DD-r2SCAN predicts that the complex formed by a substitutional C impurity at the O site and the Li interstitial in α-quartz silicon dioxide (M_tot = 1 μ_B at q = +2, M_tot = 2 μ_B at q = +1, metastable state at q = +1) (remark: one charge is never the lowest (negative U); the pair isn't bound at some charges; such values missed their lab check) has a vertical emission energy if radiative (electron capture at charge +2) of 1.43 eV, a vertical photoionization energy (electron release from charge +1) of 7.37 eV, a vertical emission energy if radiative (hole capture at charge +1) of 3.21 eV and a vertical photoionization energy (hole release from charge +2) of 9.15 eV.

HISS gives O on N's site next to a vacancy of Ga in wurtzite GaN (space group P63mc) (net spin 1 μB at charge +1 and 2 μB at charge 0) (remark: the spin is unsure; may be a broken-symmetry spin state; such values missed their lab check) a vertical emission energy if radiative (electron capture at charge +1) of 1.99 eV, a vertical photoionization energy (electron release from charge 0) of 3.44 eV, a vertical emission energy if radiative (hole capture at charge 0) of 0.62 eV and a vertical photoionization energy (hole release from charge +1) of 2.07 eV.

DFT-r2SCAN gives the complex formed by a substitutional O impurity at the C site and a C monovacancy in 4H-silicon carbide (at the h site of C and the k site of C, spin moment 1 μB in charge state +3 and 0 μB in charge state +2) (remark: one charge is never the lowest (negative U); the pair isn't bound at some charges; one charge would lose its carrier to a band; such energies were too low in their lab check) a vertical emission energy if radiative (electron capture at charge +3) of 2.12 eV and a vertical photoionization energy (hole release from charge +3) of 0.49 eV.

HISS gives a substitutional vanadium impurity at the Sn site in rutile stannic oxide (space group P4_2/mnm, tetragonal) (total magnetization (μB): 1 for q = 0, 2 for q = -1) (remark: such values missed their lab check) a vertical emission energy if radiative (electron capture at charge 0) of 0.16 eV, a vertical photoionization energy (electron release from charge -1) of 2.15 eV, a vertical emission energy if radiative (hole capture at charge -1) of 1.90 eV and a vertical photoionization energy (hole release from charge 0) of 3.89 eV.

DFT-HSE06 predicts that a substitutional Au impurity at the Ti site in rutile (titania) (spin moment 1 μB at q = 0, 0 μB at q = -1, metastable structure at q = 0 and -1) (remark: one charge is never the lowest (negative U); depends on the cell's size; the host also self-traps holes; a lower state was found; such energies were too low in their lab check) has a vertical emission energy if radiative (hole capture at charge -1) of 0.38 eV and a vertical photoionization energy (hole release from charge 0) of 2.54 eV.

DD-r2SCAN predicts that C on Si's site in β-Si3N4 (space group P63/m) (net spin 0 μB at charge 0 and 1 μB at charge -1) (remark: one charge is never the lowest (negative U); such values missed their lab check) has a vertical emission energy if radiative (electron capture at charge 0) of 0.29 eV, a vertical photoionization energy (electron release from charge -1) of 3.97 eV, a vertical emission energy if radiative (hole capture at charge -1) of 2.98 eV and a vertical photoionization energy (hole release from charge 0) of 6.66 eV.

DD-r2SCAN predicts that a substitutional Hf impurity at the Y site in cubic yttria (Y site type: 6 × O at mean 2.28 Å, spin polarization 1 μB at q = 0 and 0 μB at q = -1, metastable minimum used for q = -1) (remark: a lower electronic state was found; the host also self-traps holes; such values missed their lab check) has a vertical emission energy if radiative (hole capture at charge -1) of 5.50 eV.

DD-r2SCAN gives Bi on Si's site next to Te on Si's site in diamond cubic Si (space group Fd-3m) (net spin 1 μB at charge +2 and 0 μB at charge +1) (remark: one charge is never the lowest (negative U); it has rearranged away from the named sites; the pair isn't bound at some charges; such values missed their lab check) a vertical emission energy if radiative (electron capture at charge +2) of 0.62 eV and a vertical photoionization energy (hole release from charge +2) of 0.53 eV.

DFT-HSE06 gives the complex formed by a substitutional Mg impurity and a monovacancy in cubic diamond (carbon) (M_tot = 0 μ_B at q = 0, M_tot = 1 μ_B at q = -1, metastable state at q = -1) (remark: may be a broken-symmetry spin state; such energies were too low in their lab check) a vertical emission energy if radiative (electron capture at charge 0) of 2.78 eV, a vertical photoionization energy (electron release from charge -1) of 3.06 eV, a vertical emission energy if radiative (hole capture at charge -1) of 2.23 eV and a vertical photoionization energy (hole release from charge 0) of 2.51 eV.

DD-r2SCAN predicts that a substitutional Pd impurity at the Ga site in cubic gallium(III) arsenide (total magnetization (μB): 3 for q = 0, 2 for q = -1) (remark: the spin is unsure; such values missed their lab check) has a vertical emission energy if radiative (electron capture at charge 0) of 0.62 eV, a vertical photoionization energy (electron release from charge -1) of 0.90 eV, a vertical emission energy if radiative (hole capture at charge -1) of 0.45 eV and a vertical photoionization energy (hole release from charge 0) of 0.73 eV.

DFT-HSE06 gives the complex formed by a Si monovacancy and the H interstitial in zinc-blende GeSi (chemically ordered alloy, total spin moment of 0 μ_B in the +1 charge state and 1 μ_B in the 0 charge state) (remark: such energies were too low in their lab check) a vertical emission energy if radiative (electron capture at charge +1) of 0.84 eV and a vertical photoionization energy (hole release from charge +1) of 0.25 eV.

DD-r2SCAN predicts that vanadium (V, which isn't a vacancy) on Al's site in alpha-Al2O3 (space group R-3c) (net spin 0 μB at charge +2 and 1 μB at charge +1) (remark: such values missed their lab check) has a vertical emission energy if radiative (electron capture at charge +2) of 6.84 eV, a vertical photoionization energy (electron release from charge +1) of 9.60 eV, a vertical emission energy if radiative (hole capture at charge +1) of 0.55 eV and a vertical photoionization energy (hole release from charge +2) of 3.30 eV.

HISS predicts that the complex formed by a substitutional Ca impurity at the Hf site and an O monovacancy in monoclinic hafnia (space group P2_1/c, monoclinic) (O site type: 3 × Hf at mean 2.08 Å, spin polarization 0 μB at q = 0 and 1 μB at q = -1, metastable minimum used for q = -1) (remark: the host also self-traps holes; such values missed their lab check) has a vertical emission energy if radiative (hole capture at charge -1) of 3.57 eV and a vertical photoionization energy (hole release from charge 0) of 6.45 eV.

DD-r2SCAN predicts that a Zr self-interstitial in monoclinic zirconium dioxide (total magnetization (μB): 0 for q = +2, 1 for q = +1) (remark: a lower electronic state was found; the host also self-traps holes; such values missed their lab check) has a vertical emission energy if radiative (hole capture at charge +1) of 3.62 eV and a vertical photoionization energy (hole release from charge +2) of 5.14 eV.

DFT-r2SCAN predicts that a Zn monovacancy in zinc-blende ZnSe (space group F-43m, cubic) (total magnetization (μB): 1 for q = -1, 0 for q = -2) (remark: such energies were too low in their lab check) has a vertical emission energy if radiative (electron capture at charge -1) of 1.29 eV, a vertical photoionization energy (electron release from charge -2) of 1.51 eV, a vertical emission energy if radiative (hole capture at charge -2) of 0.37 eV and a vertical photoionization energy (hole release from charge -1) of 0.58 eV.

DFT-HSE06 predicts that an As monovacancy in zinc-blende aluminum arsenide (space group F-43m, cubic) (total magnetization (μB): 0 for q = +3, 1 for q = +2) (remark: one charge is never the lowest (negative U); such energies were too low in their lab check) has a vertical emission energy if radiative (electron capture at charge +3) of 1.19 eV and a vertical photoionization energy (hole release from charge +3) of 0.89 eV.